Simulation summary

formula; symmetry; functional; remark; formation energy [eV atom⁻¹]
ordered CdGeP1.5As0.5; C2, no. 5; WC; -; -0.09
CdLiKTe2; P3m1, no. 156; DFT-PBEsol; -; -0.81
RbCsTeF6; P3, no. 143; DFT-PBEsol; -; -2.50
AlAgTi; P63/mmc, no. 194; TPSS; -; -0.16
ordered Hf0.5Zr0.5TiNbN3; Amm2, no. 38; LAK; doubtful: it includes the strain energy of another functional's geometry; -1.50
AlNaSe2; C2, no. 5; PET-OMat-S (machine-learned potential); -; -1.04
Sc2SiSe; P4/mmm, no. 123; DFT-PBEsol; -; -1.22
Hg4CdMg2S7; R3m, no. 160; DFT-PBEsol; -; -0.61